| Compound | System | Functional | Remark | Result |
|---|---|---|---|---|
| P42/nmc tetragonal HfO2:N (3.12% of anion sites) with charge-compensating V_O (1.56% of O sites) | unstrained Hf32O61N2 supercell | HSE06 on r2SCAN+rVV10 geometries | not checked against measurements; the tetragonal cell is distorted, and is tetragonal only on average | calculated band gap (counting any defect levels) 5.4 eV |
| nonpolar layered hexagonal AlN with its layers kept flat and 16.7% of its cation sites taken by B in unbroken chains along c | unstrained Al40B8N48 supercell | HSE06 on r2SCAN+rVV10 geometries | this method missed its lab check | calculated band gap (counting any defect levels) 3.6 eV |
| anatase TiO2 co-doped with 1 Lu on Ti and 1 F on O sites per 8 formula units | lowest arrangement found, stress-free, space group Cmm2 | HSE06 on r2SCAN+rVV10 geometries | not checked against measurements; 4f levels left out | calculated band gap 3.7 eV |
| sphalerite-structure AlN:(Ca,Ti) with 8.33 at.% Ca and 8.33 at.% Ti relative to all cations | σ = 0, single SQS configuration, Al40Ca4Ti4N48 | r2SCAN+rVV10 | the same calculation in HSE06 missed its lab check | calculated band gap (counting any defect levels) 1.9 eV |
| wurtzite Al0.83Sc0.17N containing 8.33 at.% lanthanum relative to total cations | σ = 0, Al36Sc8La4N48 SQS (one configuration), homogeneous P reversal, wurtzite → h-BN-like → inverted wurtzite | HSE06 on r2SCAN+rVV10 geometries | - | calculated band gap (at the transition state) 2.7 eV |
| monoclinic (P21/c) ZrO2 with Fe on 6.25% of the cation sites and compensating vacancies on 1.56% of the O sites | stress-free, one quasi-random Zr30Fe2O63 cell | HSE06 on r2SCAN+rVV10 geometries | not checked against measurements | calculated band gap (counting any defect levels) 3.8 eV |
| antipolar orthorhombic (Pbca) Hf0.5Zr0.5O2 with S on 3.12% of the anion sites | stress-free, one quasi-random Hf16Zr16O62S2 cell | HSE06 on r2SCAN+rVV10 geometries | not checked against measurements | calculated band gap (counting any defect levels) 4.6 eV |
| GaN in the flat-layer P6_3/mmc-type hexagonal structure (planarity imposed), 8.33% of cation sites occupied by Sc | in-plane cell vectors of the wurtzite phase's (0001) plane scaled by +3% biaxial strain, one special quasi-random Ga44Sc4N48 cell | HSE06 on r2SCAN+rVV10 geometries | this method missed its lab check | calculated band gap (counting any defect levels) 2.9 eV |
| Hf0.5Zr0.5O2 in the tetragonal P42/nmc structure with Ba replacing 3.12% of the cations, charge-balanced by vacancies on 1.56% of the O sites | lattice-matched to the polar phase's (001) plane under -2% biaxial strain, own minimum-energy orientation, cation disorder from a single Zr16Hf15BaO63 SQS | HSE06 on r2SCAN+rVV10 geometries | not checked against measurements; the tetragonal cell is distorted, and is tetragonal only on average | calculated band gap (counting any defect levels) 5.5 eV |
| orthorhombic Pca2_1 Hf0.5Zr0.5O2 doped with Ge on 3.12% of the cation sites, with uncompensated vacancies on 3.12% of the O sites | 0 GPa, one Zr16Hf15GeO62 quasirandom supercell, spatially uniform +P to −P switching, cross-plane oxygen motion through Pbcm | HSE06 on r2SCAN+rVV10 geometries | - | calculated band gap (at the transition state) 3.1 eV |
| Pb-doped Sr3Ti2O7 (Ruddlesden-Popper phase, 4 Sr replaced per 2 formula units) | lowest in energy of the arrangements tried, relaxed to σ_ij = 0, C2/m space group | HSE06 on r2SCAN+rVV10 geometries | not checked against measurements; functionals give different space groups | calculated band gap 3.6 eV |
| layered hexagonal (held flat) Al0.67Sc0.33N with La on 8.33% of the cation sites | clamped to the wurtzite phase's (0001) plane at +2% biaxial strain, one quasi-random Al28Sc16La4N48 cell | HSE06 on r2SCAN+rVV10 geometries | this method missed its lab check | calculated band gap (counting any defect levels) 2.1 eV |
| Al,Ta-codoped polar orthorhombic Hf0.5Zr0.5O2 (Pca2₁) with 12.5% Al and 12.5% Ta on the cation sites | σ = 0, single SQS configuration, Hf12Zr12Al4Ta4O64 | HSE06 on r2SCAN+rVV10 geometries | not checked against measurements | calculated band gap (counting any defect levels) 5.2 eV |
| polar orthorhombic (Pca21) Hf0.5Zr0.5O2 with Fe on 6.25% of the cation sites and compensating vacancies on 1.56% of the O sites | stress-free, one quasi-random Hf15Zr15Fe2O63 cell, uniform polarization reversal with the polar and spacer layers swapping roles | HSE06 on r2SCAN+rVV10 geometries | another path to the same state is lower | calculated band gap (at the transition state) 4.0 eV |
| polar o-HfO2 with 3.12% of the cations replaced by Sr and 1.56% of the O sites left vacant as compensation | (111) epitaxial film, +2% biaxial strain, alloy modeled by one Hf31SrO63 SQS, polarization reversal of 32 formula units along the lowest path found without constraints | HSE06 on r2SCAN+rVV10 geometries | - | calculated band gap (at the transition state) 5.6 eV |
| antipolar orthorhombic Hf0.5Zr0.5O2 (Pbca) with 6.25 cat.% Y, 6.25 cat.% Sc and charge-compensating oxygen vacancies (3.12% of O sites) | σ = 0, single SQS configuration, Hf14Zr14Y2Sc2O62 | r²SCAN | not checked against measurements | calculated band gap (counting any defect levels) 4.2 eV |
| rock salt Ga0.75Sc0.25N with In on 8.33% of the cation sites | stress-free, one quasi-random Ga32Sc12In4N48 cell | PBEsol | the same calculation in HSE06 missed its lab check | calculated band gap (counting any defect levels) 1.2 eV |
| monoclinic ZrO2, space group P21/c, doped with magnesium (3.12% of cation sites) and containing 1.56% compensating oxygen vacancies | lattice-matched to the polar phase's (111) plane under +3% biaxial strain, own minimum-energy orientation, cation disorder from a single Zr31MgO63 SQS | PBEsol | not checked against measurements | calculated band gap (counting any defect levels) 3.6 eV |
| polar Pca2₁ phase of Hf0.5Zr0.5O2 doped with N on 9.38% of anion sites and compensated by vacancies on 4.69% of O sites | σ = 0, single SQS configuration, Hf16Zr16O55N6 | HSE06 on r2SCAN+rVV10 geometries | not checked against measurements; a more distorted form of the stress-free polar phase is lower | calculated band gap (counting any defect levels) 4.4 eV |
| ZrO2 in the tetragonal P42/nmc phase with 3.12% gadolinium and 3.12% niobium substitution on the cation sublattice | σ = 0, single SQS configuration, Zr30GdNbO64 | r²SCAN | not checked against measurements; 4f levels left out | calculated band gap (counting any defect levels) 3.9 eV |
| α-PbO2-type TiO2 with 2 Ge for Ti in 8 formula units | one quasi-random cell, stress-free, space group Pc | HSE06 on r2SCAN+rVV10 geometries | not checked against measurements; the α-PbO2-type cell's phonons weren't tested | calculated band gap 4.0 eV |
| wurtzite ZnS containing 25 at.% cadmium relative to total cations | σ = 0, single SQS configuration, Zn36Cd12S48 | PBEsol | the same calculation in HSE06 missed its lab check | calculated band gap (counting any defect levels) 1.8 eV |
| wurtzite-structure AlN containing 8.33 at.% zinc and 8.33 at.% silicon relative to total cations | (0001) thin film under +1% biaxial strain, one quasirandom Al40Zn4Si4N48 supercell | r²SCAN | the same calculation in HSE06 missed its lab check | calculated band gap (counting any defect levels) 3.7 eV |
| zinc-blende AlN doped with 12.5% Be on the cation sublattice and compensated by 4.17% vacancies on the N sublattice | σ = 0, single SQS configuration, Al42Be6N46 | HSE06 on r2SCAN+rVV10 geometries | this method missed its lab check | calculated band gap (counting any defect levels) 3.0 eV |